Compound; Space group; Theory; Result
ordered Ga1.5Al0.5O3; #146; a calculation of effective masses (r2SCAN on HSE06's structure, without spin-orbit coupling); "lowest hole effective mass in any crystal direction 1.98 mₑ; largest principal effective mass of holes 2.35 mₑ; splitting between the top two valence bands at the VBM 0.21 eV; minimum interband spacing to the next-higher band over near-edge electron states 3.41 eV; smallest energy separation to the next band among states near the valence band maximum 0.06 eV"
NbSbO4; #15; a calculation of effective masses (r2SCAN on HSE06's structure, without spin-orbit coupling); "lowest hole effective mass in any crystal direction 0.30 mₑ; largest principal effective mass of holes 2.39 mₑ; splitting between the top two valence bands at the VBM 0.62 eV; minimum interband spacing to the next-higher band over near-edge electron states 0.40 eV; smallest energy separation to the next band among states near the valence band maximum 0.52 eV"
ordered BaHf0.5Ti0.5O3; #225; a calculation of effective masses (r2SCAN on HSE06's structure, without spin-orbit coupling); "lowest hole effective mass in any crystal direction 2.028 mₑ; largest principal effective mass of holes 2.028 mₑ; splitting between the top two valence bands at the VBM 0.00 eV"
YInGe2O7; C2; a calculation of effective masses (r2SCAN on HSE06's structure, without spin-orbit coupling); "lowest hole effective mass in any crystal direction 1.25 mₑ; largest principal effective mass of holes 5.82 mₑ; splitting between the top two valence bands at the VBM 0.43 eV; minimum interband spacing to the next-higher band over near-edge electron states 2.84 eV; smallest energy separation to the next band among states near the valence band maximum 0.20 eV"
CdCN2; #166; a calculation of effective masses (r2SCAN on HSE06's structure, without spin-orbit coupling); "lowest hole effective mass in any crystal direction 0.54 mₑ; largest principal effective mass of holes 1.18 mₑ; splitting between the top two valence bands at the VBM 2.63 eV; min[E_CB2(k) − E_CB1(k)] for k near the CBM (r2SCAN) 3.71 eV; smallest energy separation to the next band among states near the valence band maximum 0.00 eV"
Li5Al3Si2P2; #115; a calculation of effective masses (r2SCAN on HSE06's structure, without spin-orbit coupling); "lowest hole effective mass in any crystal direction 0.33 mₑ; largest principal effective mass of holes 0.57 mₑ; splitting between the top two valence bands at the VBM 0.00 eV; minimum interband spacing to the next-higher band over near-edge electron states 0.02 eV; smallest energy separation to the next band among states near the valence band maximum 0.00 eV; splitting between the spin-up and spin-down conduction band minima 0.00 eV"
Ca3SnS4; Pm-3m; a calculation of effective masses (r2SCAN on HSE06's structure, without spin-orbit coupling); "lowest hole effective mass in any crystal direction 0.03 mₑ; largest principal effective mass of holes 0.03 mₑ; splitting between the top two valence bands at the VBM 3.00 eV; minimum interband spacing to the next-higher band over near-edge electron states 0.00 eV; smallest energy separation to the next band among states near the valence band maximum 3.00 eV; mean m* of the heavier charge carrier (r²SCAN) 0.24 mₑ"
BiBr3; #71; r2SCAN+D4; "lowest hole effective mass in any crystal direction 0.25 mₑ; largest principal effective mass of holes 2.47 mₑ; splitting between the top two valence bands at the VBM 0.62 eV; avg. intralayer hole eff. mass 0.44 mₑ"
BiAlTeO6; #33; a calculation of effective masses (r2SCAN on HSE06's structure, without spin-orbit coupling); "lowest hole effective mass in any crystal direction 1.12 mₑ; largest principal effective mass of holes 2.29 mₑ; splitting between the top two valence bands at the VBM 0.57 eV; minimum interband spacing to the next-higher band over near-edge electron states 0.06 eV; smallest energy separation to the next band among states near the valence band maximum 0.26 eV; splitting between the spin-up and spin-down conduction band minima 0.00 eV"
InTeI; #14; a calculation of effective masses (r2SCAN on HSE06+D3's structure, without spin-orbit coupling); "lowest hole effective mass in any crystal direction 0.41 mₑ; largest principal effective mass of holes 2.65 mₑ; splitting between the top two valence bands at the VBM 0.14 eV; minimum interband spacing to the next-higher band over near-edge electron states 0.11 eV; smallest energy separation to the next band among states near the valence band maximum 0.03 eV"
InSbS3; Pnma; a calculation of effective masses (r2SCAN on HSE06+D3's structure, without spin-orbit coupling); "lowest hole effective mass in any crystal direction 0.74 mₑ; largest principal effective mass of holes 4.55 mₑ; splitting between the top two valence bands at the VBM 0.11 eV; minimum interband spacing to the next-higher band over near-edge electron states 0.35 eV; smallest energy separation to the next band among states near the valence band maximum 0.00 eV; splitting between the spin-up and spin-down conduction band minima 0.00 eV"
wulfenite (PbMoO4); I41/a; a calculation of effective masses (r2SCAN on HSE06's structure, without spin-orbit coupling); "lowest hole effective mass in any crystal direction 1.307 mₑ; largest principal effective mass of holes 3.798 mₑ; splitting between the top two valence bands at the VBM 0.60 eV"
SrGa2O4; #82; a calculation of effective masses (r2SCAN on HSE06's structure, without spin-orbit coupling); "lowest hole effective mass in any crystal direction 1.45 mₑ; largest principal effective mass of holes 4.75 mₑ; splitting between the top two valence bands at the VBM 0.34 eV; min[E_CB2(k) − E_CB1(k)] for k near the CBM (r2SCAN) 3.56 eV; smallest energy separation to the next band among states near the valence band maximum 0.23 eV"
NaNbO2; #194; a calculation of effective masses (r2SCAN on HSE06's structure, without spin-orbit coupling); "lowest hole effective mass in any crystal direction 0.58 mₑ; largest principal effective mass of holes 1.34 mₑ; splitting between the top two valence bands at the VBM 0.50 eV; minimum interband spacing to the next-higher band over near-edge electron states 0.09 eV; smallest energy separation to the next band among states near the valence band maximum 0.26 eV; mean m* of the heavier charge carrier (r²SCAN) 1.41 mₑ"
La2ZnO4; #139; a calculation of effective masses (r2SCAN on HSE06's structure, without spin-orbit coupling); "lowest hole effective mass in any crystal direction 0.47 mₑ; splitting between the top two valence bands at the VBM 1.86 eV; minimum interband spacing to the next-higher band over near-edge electron states 1.15 eV; smallest energy separation to the next band among states near the valence band maximum 1.77 eV"
Hg2AlPSe2; #36; a calculation of effective masses (r2SCAN on HSE06's structure, without spin-orbit coupling); "lowest hole effective mass in any crystal direction 0.82 mₑ; largest principal effective mass of holes 1.23 mₑ; splitting between the top two valence bands at the VBM 0.03 eV; minimum interband spacing to the next-higher band over near-edge electron states 0.66 eV; smallest energy separation to the next band among states near the valence band maximum 0.00 eV; mean m* of the heavier charge carrier (r²SCAN) 1.01 mₑ"
AlSn2TaO6; R3m; a calculation of effective masses (r2SCAN on HSE06's structure, without spin-orbit coupling); "lowest hole effective mass in any crystal direction 0.66 mₑ; largest principal effective mass of holes 0.83 mₑ; splitting between the top two valence bands at the VBM 0.63 eV; minimum interband spacing to the next-higher band over near-edge electron states 0.98 eV; smallest energy separation to the next band among states near the valence band maximum 0.38 eV; splitting between the spin-up and spin-down conduction band minima 0.00 eV"
LuTeCl; Cmcm; a calculation of effective masses (r2SCAN on HSE06+D3's structure, without spin-orbit coupling); "lowest hole effective mass in any crystal direction 0.19 mₑ; largest principal effective mass of holes 3.13 mₑ; splitting between the top two valence bands at the VBM 1.00 eV; minimum interband spacing to the next-higher band over near-edge electron states 0.15 eV; smallest energy separation to the next band among states near the valence band maximum 0.90 eV"
Tl2TeO3; P3; a calculation of effective masses (r2SCAN on HSE06's structure, without spin-orbit coupling); "lowest hole effective mass in any crystal direction 0.61 mₑ; largest principal effective mass of holes 1.19 mₑ; splitting between the top two valence bands at the VBM 1.06 eV; minimum interband spacing to the next-higher band over near-edge electron states 1.17 eV; smallest energy separation to the next band among states near the valence band maximum 0.95 eV"
KCuO; #62; a calculation of effective masses (r2SCAN on HSE06's structure, without spin-orbit coupling); "lowest hole effective mass in any crystal direction 0.33 mₑ; splitting between the top two valence bands at the VBM 0.00 eV; minimum interband spacing to the next-higher band over near-edge electron states 0.07 eV; smallest energy separation to the next band among states near the valence band maximum 0.00 eV"
chalcopyrite AgGaSe2; -; a calculation of effective masses (r2SCAN on HSE06's structure, without spin-orbit coupling); "lowest hole effective mass in any crystal direction 0.37 mₑ; largest principal effective mass of holes 0.90 mₑ; splitting between the top two valence bands at the VBM 0.26 eV; minimum interband spacing to the next-higher band over near-edge electron states 1.94 eV; smallest energy separation to the next band among states near the valence band maximum 0.18 eV; mean m* of the heavier charge carrier (r²SCAN) 0.61 mₑ"
LuSeBr; #59; a calculation of effective masses (r2SCAN on HSE06+D3's structure, without spin-orbit coupling); "lowest hole effective mass in any crystal direction 0.34 mₑ; splitting between the top two valence bands at the VBM 0.17 eV; minimum interband spacing to the next-higher band over near-edge electron states 0.00 eV; smallest energy separation to the next band among states near the valence band maximum 0.11 eV"
YInTeO6; P321; r²SCAN; "lowest hole effective mass in any crystal direction 8.46 mₑ; largest principal effective mass of holes 18.92 mₑ; valence-band DOS effective mass 18.93 mₑ; splitting between the top two valence bands at the VBM 0.08 eV; smallest energy separation to the next band among states near the valence band maximum 0.00 eV; magnitude of the exchange splitting of the valence band edge 0.00 eV"
Zn2P2Se6; #12; a calculation of effective masses (r2SCAN on HSE06+D3's structure, without spin-orbit coupling); "lowest hole effective mass in any crystal direction 0.41 mₑ; largest principal effective mass of holes 2.82 mₑ; splitting between the top two valence bands at the VBM 0.66 eV; minimum interband spacing to the next-higher band over near-edge electron states 0.28 eV; smallest energy separation to the next band among states near the valence band maximum 0.37 eV; splitting between the spin-up and spin-down conduction band minima 0.00 eV"